First-principles data

formula	space group	functional	remark	result
AuYLaSi3	No. 69	r2SCAN	-	unscreened intraband plasma energy 2.58 eV; lowest bare plasma energy over all polarisations 2.32 eV; ħω of the lowest plasmon 14.70 eV; solar absorptance of an opaque sample 49 %; visible transmittance T_vis at a film thickness of 10 nm 23 %; spectral width of the indefinite-permittivity range 0.00 eV
CaSeBr	C2/m	r2SCAN+rVV10	-	Se–Se nearest-neighbor distance 2.41 Å; nearest-neighbour bond length d(Ca–Br) 2.93 Å
Li6NBr3	No. 73	r2SCAN+SOC	-	SOC-induced valence-band spin splitting 0.00 meV; valence-band linear Rashba/Dresselhaus spin-splitting coefficient 0.00 eV Å; spin-orbit-induced spin splitting in the conduction band 0.00 meV; conduction-band spin-splitting coefficient α 0.00 eV Å
C13H17N3O4	P-1	HSE06	-	theoretical energy band gap 3.24 eV
SnNi2Y2	No. 127	r2SCAN	metallic, and in good metals electrons carry most of the heat	B/G 2.46; longitudinal wave speed cL 4.51 km/s; vt 2.32 km/s; average sound velocity 2.59 km/s; ΘD 285 K; amorphous limit of the lattice thermal conductivity 0.70 W/(m·K)
AlAg5Sc6	No. 65	r2SCAN	-	nearest-neighbour bond length d(Sc–Ag) 2.88 Å; nearest-neighbour bond length d(Sc–Al) 2.96 Å
Rh2NiZr	No. 123	r2SCAN	-	formation energy per atom -0.65 eV/atom
RbCoZrS3	P21/m	r2SCAN	-	S 3p-band center vs. VBM (occupied states) -3.62 eV
Sn2Lu	No. 63	r2SCAN	-	Sn–Sn nearest-neighbor distance 2.97 Å; nearest-neighbour bond length d(Lu–Sn) 3.10 Å
Co2BiCsBr8	No. 148	r2SCAN+U+rVV10	-	conduction-band effective mass 12.00 m_0
InPd9Sb2	No. 123	r2SCAN	-	formation energy per atom -0.43 eV/atom
La4Sb2AsS	No. 10	r2SCAN+rVV10	-	DOS at EF with SOC 0.29 per eV per atom
AuNi9Ta2	No. 123	r2SCAN	-	formation energy per atom -0.20 eV/atom
ZrInBa2O6	No. 123	r2SCAN	-	barium 5p occupation number per atom 5.9; DOS-weighted average of E − EF over occupied Ba 5p states -10.49 eV; indium 5s occupation number per atom 0.5; DOS-weighted average of E − EF over occupied In 5s states -4.92 eV; indium 5p occupation number per atom 0.7; DOS-weighted average of E − EF over occupied In 5p states -2.91 eV
BaIn2SnBr6	R3	r2SCAN+rVV10	-	formation energy per atom -1.23 eV/atom
Sr6YSc(BO3)6	R-3	r2SCAN	-	bulk modulus B0 78 GPa